DFT results

compound; space group; method; result
AcIK2O6; #225; r2SCAN; "nearest neighbours (I–O) 1.88 Å; nearest neighbours (Ac–O) 2.44 Å; nearest neighbours (K–O) 3.07 Å"
LaPd5Sb (lanthanum palladium antimonide); #148; r2SCAN; "nearest neighbours (Pd–Sb) 2.56 Å; nearest neighbours (Pd–Pd) 2.70 Å; nearest neighbours (La–Pd) 3.10 Å"
Co2MnO6 (cobalt manganese oxide); #64; r2SCAN+U+rVV10; "nearest neighbours (Co–O) 1.87 Å; nearest neighbours (Mn–O) 1.89 Å"
AlN2SiTi4; #187; r2SCAN; "nearest neighbours (Ti–N) 2.07 Å; nearest neighbours (Ti–Si) 2.64 Å; nearest neighbours (Ti–Al) 2.82 Å"
Li2RhH4 (lithium rhodium hydride); #139; r2SCAN; "nearest neighbours (Rh–H) 1.66 Å; nearest neighbours (Li–H) 1.91 Å"
intermetallic LaYAu2; #38; r2SCAN; "nearest neighbours (Au–Au) 3.08 Å; nearest neighbours (La–Au) 3.08 Å; nearest neighbours (Y–Au) 3.10 Å"
K2CoPt2O6; C2/m; r2SCAN+U; "nearest neighbours (Pt–O) 2.04 Å; nearest neighbours (Co–O) 2.11 Å; nearest neighbours (K–O) 2.68 Å"
AcGaOS2; #57; r2SCAN; "nearest neighbours (Ga–O) 1.90 Å; nearest neighbours (Ga–S) 2.21 Å; nearest neighbours (Ac–O) 2.60 Å"
La3Ni2Zn9; Immm; r2SCAN; "nearest neighbours (Ni–Zn) 2.49 Å; nearest neighbours (Zn–Zn) 2.50 Å; nearest neighbours (La–Zn) 3.04 Å"
Sr2EuTe3; P-3m1; r2SCAN+rVV10; "nearest neighbours (Eu–Te) 3.28 Å; nearest neighbours (Sr–Te) 3.32 Å"
Cs3Rb2UO6 (cesium rubidium uranium oxide); #12; r2SCAN; "nearest neighbours (U–O) 2.06 Å; nearest neighbours (Rb–O) 2.90 Å; nearest neighbours (Cs–O) 2.92 Å"
intermetallic ScNi4Al; #216; r2SCAN; "nearest neighbours (Ni–Ni) 2.35 Å; nearest neighbours (Ni–Al) 2.78 Å; nearest neighbours (Sc–Ni) 2.78 Å"
KLa2CuS4; Cmcm; r2SCAN+rVV10; "nearest neighbours (Cu–S) 2.33 Å; nearest neighbours (La–S) 2.80 Å; nearest neighbours (K–S) 3.24 Å"
MgCu6Al8; R-3; r2SCAN; "nearest neighbours (Cu–Al) 2.43 Å; nearest neighbours (Mg–Cu) 2.57 Å"
Tl2CdBr4 (thallium cadmium bromide); #55; r2SCAN+rVV10; "nearest neighbours (Cd–Br) 2.71 Å; nearest neighbours (Tl–Br) 3.24 Å"
Ba2LaWO6 (barium lanthanum tungsten oxide); #14; r2SCAN+U; "nearest neighbours (W–O) 1.93 Å; nearest neighbours (La–O) 2.34 Å; nearest neighbours (Ba–O) 2.73 Å"
CeNi9Si2 (cerium nickel silicide); #141; r2SCAN; "nearest neighbours (Ni–Si) 2.31 Å; nearest neighbours (Ce–Ni) 3.00 Å"
Mo2Pt; I41/amd; r2SCAN; "nearest neighbours (Mo–Mo) 2.75 Å; nearest neighbours (Pt–Pt) 2.75 Å"
C9H8Br2O3; #4; r2SCAN+rVV10; "nearest neighbours (H–O) 0.97 Å; nearest neighbours (C–H) 1.08 Å; nearest neighbours (C–O) 1.22 Å; nearest neighbours (C–C) 1.33 Å; nearest neighbours (C–Br) 1.87 Å"
UHfTe4 (uranium hafnium telluride); #10; r2SCAN+rVV10; "nearest neighbours (Hf–Te) 2.89 Å; nearest neighbours (U–Te) 3.04 Å"
intermetallic La2Au3Ga; #25; r2SCAN; "nearest neighbours (Au–Ga) 2.59 Å; nearest neighbours (Au–Au) 2.80 Å; nearest neighbours (La–Au) 3.20 Å"
TlRhF6 (thallium rhodium fluoride); #12; r2SCAN+rVV10; "nearest neighbours (Rh–F) 1.96 Å; nearest neighbours (Tl–F) 2.16 Å"
C18H32O22Y2; P-1; r2SCAN+rVV10; "nearest neighbours (H–O) 0.97 Å; nearest neighbours (H–C) 1.08 Å; nearest neighbours (C–O) 1.26 Å; nearest neighbours (Y–O) 2.32 Å"
intermetallic Hf2CrZn; #123; r2SCAN; "nearest neighbours (Hf–Cr) 2.82 Å; nearest neighbours (Hf–Zn) 2.86 Å"